Q: What does r²SCAN+rVV10 give for BaMn2OTe2 (space group Pmmn, orthorhombic)?
A: The heat of formation is -1.56 eV per atom.

Q: What does r²SCAN give for KBa2Bi2O7 (space group I4/mmm)?
A: The heat of formation is -1.88 eV per atom.

Q: What does r²SCAN give for LiAl3P2S2 (space group P-4m2)?
A: The heat of formation is -1.09 eV per atom.

Task: estimate the r²SCAN+rVV10 result for CsCuO2F4 (space group C2/m, monoclinic).
Answer: heat of formation -1.15 eV per atom

Q: What does r²SCANh give for CdGe7P2 (space group I-4m2)?
A: The heat of formation is -0.03 eV per atom.

Task: estimate the r²SCANh result for Cs4MgCd2BeAu4Te8 (space group C222).
Answer: heat of formation -0.78 eV per atom

Task: estimate the r²SCAN result for SrNi9 (space group P-6).
Answer: heat of formation 0.03 eV per atom

Q: What does r²SCAN give for LiFePtO4 (space group Imma)?
A: The heat of formation is -1.37 eV per atom.